First-principles data

* Cu2CdSnTeSe3 [Cm], Cd vacancy (VCd), under the most favorable growth conditions for the defect: r²SCAN+rVV10 with HSE06 band edges (remark: further charges may be stable) formation energy with the Fermi level at midgap 1.06 eV
* hexagonal La2O3, defect pair of a La vacancy and a Si-on-La substitution (VLa–SiLa): DFT (r2SCAN) (remark: the host may rearrange around Si_La–v_La(+1); the host may rearrange around Si_La–v_La(0); Si_La–v_La can rearrange into a lower defect) metastable (+/0) CTL above the VBM 0.64 eV
* RbPrTe4 [P4/nbm], (101) surface, ending in Te over Te and RbPr: r²SCAN+rVV10 (remark: 4f levels left out) calculated surface band gap 0.27 eV
* bixbyite In2O3 [Ia-3], La-on-In substitution (LaIn), crystallographic site 24d, x/a = 0.28, y/b = 0, z/c = 0.25: r²SCAN with HSE06 band edges (+/0) CTL above the VBM 0.51 eV, (+/0) CTL below the CBM 2.09 eV
* La2PdZn3 intermetallic [Pmm2], neutral Zn vacancy (VZn), zinc-rich environment, lattice site 1d at (x, y, z) = (0.5, 0.5, 0.15): DFT (r2SCAN) energy of formation with atoms fixed at their unrelaxed positions 1.06 eV, ΔM_tot 0.0 μ_B
* La4Sb3 [I-43d], (110) surface, ending in Sb over La: r²SCAN+rVV10 work function 3.6 eV
* ordered Mg0.5Cd0.5Te [Pmn2_1], (100) slab, top layer MgCdTe2, then MgCdTe2: r²SCAN+rVV10 azimuthally averaged tensile surface stress 0.3 N/m
* Sr2GeO4 [Fddd], Al-on-Ge substitution (AlGe): r²SCAN with HSE06 band edges free-to-bound emission linewidth at 300 K (electron capture in charge state 0) 0.69 eV